Computed values

InMoOF₂ [P4/mmm]; r2SCAN+U shifted to the HSE06 gap; refractive index n (λ → ∞): 2.32; high-frequency dielectric constant ε∞: 5.39; refractive index at a wavelength of 589 nm: 2.61; long-wavelength birefringence: 0.273; birefringence Δn at 589 nm: 0.221; direct absorption edge (α = 1 μm⁻¹): 2.14 eV